ordered HgS0.5Se0.5 in No. 156 | DFT (PBEsol) | V/N: 27.3 A^3/atom
Ga2Al2N3Sb in No. 6 | r2SCAN meta-GGA | V/N: 14.9 A^3/atom